Calculated properties

crystal & symmetry & theory & result \\
\hline
BaNi2(AsO4)2 & R-3 & r2SCAN+U & electrons per atom (filled shells, Ba 5p) 6.0; band centre from the valence band top (filled shells, Ba 5p) -10.59 eV; electrons per atom (filled shells, Ni 3d) 8.2; band centre from the valence band top (filled shells, Ni 3d) -2.26 eV; electrons per atom (filled shells, As 4s) 0.5; band centre from the valence band top (filled shells, As 4s) -8.73 eV \\
LuHO & F-43m, No. 216 & r2SCAN meta-GGA & electrons per atom (filled shells, H 1s) 1.2; band centre from the valence band top (filled shells, H 1s) -2.44 eV \\
TiTaNb$_{2}$ & P4/mmm, No. 123 & r2SCAN meta-GGA & electrons per atom (filled shells, Ti 3d) 2.8; band centre from the Fermi level (filled shells, Ti 3d) -1.18 eV; electrons per atom (filled shells, Ta 5d) 4.0; band centre from the Fermi level (filled shells, Ta 5d) -1.75 eV; electrons per atom (filled shells, Nb 4d) 4.4; band centre from the Fermi level (filled shells, Nb 4d) -1.67 eV \\
PbRh$_{2}$(SeO$_{3}$)$_{4}$ & P1, No. 1 & r2SCAN meta-GGA & electrons per atom (filled shells, Se 4p) 2.1; band centre from the valence band top (filled shells, Se 4p) -5.92 eV; electrons per atom (filled shells, O 2p) 4.7; band centre from the valence band top (filled shells, O 2p) -4.08 eV \\
RbK₂PaI₈ & P2/m, no. 10 & r2SCAN+rVV10 & electrons per atom (filled shells, Rb 4p) 6.0; band centre from the valence band top (filled shells, Rb 4p) -10.56 eV; electrons per atom (filled shells, K 3p) 6.0; band centre from the valence band top (filled shells, K 3p) -13.34 eV; electrons per atom (filled shells, Pa 6d) 2.8; electrons per atom (filled shells, Pa 5f) 1.7 \\
Zr$_{3}$NiO & Cmcm, No. 63 & r2SCAN meta-GGA & electrons per atom (filled shells, Zr 4d) 3.0; band centre from the Fermi level (filled shells, Zr 4d) -2.20 eV; electrons per atom (filled shells, Ni 3d) 8.8; band centre from the Fermi level (filled shells, Ni 3d) -2.54 eV; electrons per atom (filled shells, O 2p) 4.8; band centre from the Fermi level (filled shells, O 2p) -7.16 eV \\
Co3(PO4)2·8H2O & C2/m & r2SCAN+U+rVV10 & electrons per atom (filled shells, O 2p) 5.1; band centre from the valence band top (filled shells, O 2p) -4.57 eV \\
La2Fe4Sb5 & Cm & r2SCAN meta-GGA & electrons per atom (filled shells, Sb 5s) 1.6; band centre from the Fermi level (filled shells, Sb 5s) -9.68 eV; electrons per atom (filled shells, Sb 5p) 3.6; band centre from the Fermi level (filled shells, Sb 5p) -3.09 eV \\